| Crystal | System | Method | Remark | Molecular adsorption energy (negative if bound) [eV] |
|---|---|---|---|---|
| methylated amorphous SiO2 (a model of SiOCH), with 2.8 Si-CH3 and 1.4 OH per nm² | benzotriazole adsorbed, 1.45 nm² cell | ωB97M-V//r²SCAN+rVV10 | not checked against measurements; one patch of a glass that a learned potential made; the slab may have a lower form | -0.94 |
| bare Mo(110) | MoCl5 adsorbed on a full inhibitor layer of pyridine (bound by pyridine → C5H4N* + ½ H2; 4.6 per nm²), 1.54 nm² cell | rev-vdW-DF2//r²SCAN+rVV10 | not checked against measurements; the adsorbed precursor is ionized, so this holds only at about one per cell | -2.02 |
| amorphous Si3N4 with 4.3 NH2 and 4.3 NH per nm² | tricarbonyl(trimethylenemethane)ruthenium adsorbed on a full inhibitor layer of butanoic acid (bound by nPrCOOH + NH2* → C4H7O2* + NH3; 4.3 per nm²), 1.16 nm² cell | r²SCAN+rVV10 | not checked against measurements; one patch of a glass that a learned potential made; the slab has a lower form | -0.56 |
| a-HfO2 (F coverage: 6.7 nm⁻²) | butanethiol adsorbed, A = 1.19 nm² per cell | r²SCAN+rVV10 | not checked against measurements; includes a rearrangement of the surface; one patch of a glass that a learned potential made; the slab has a lower form | -1.41 |